DFT results

We ran rev-vdW-DF2//r2SCAN+rVV10 on the reaction Si* + F* + HBr(g) → SiBr* + HF(g) at a top Si atom (originally bonded to 3 N and 1 F) on β-Si3N4(0001) with F and NH coverages of 6.0 and 6.0 nm⁻², respectively (simulation cell with a 1.50 nm² cross-section parallel to the surface) (remark: not checked against measurements) and found that its ΔE of ligand uptake is 0.66 eV.

When the reaction Pd(OH)* + Cl* + H2O(g) → Pd(OH)2* + HCl(g) at a top Pd atom (originally bonded to 4 Cl) on (110)-oriented α-PdCl2 (simulation cell with a 1.55 nm² cross-section parallel to the surface) is calculated with rev-vdW-DF2//r2SCAN+rVV10 (remark: not checked against measurements), the ΔE of ligand uptake is 0.74 eV.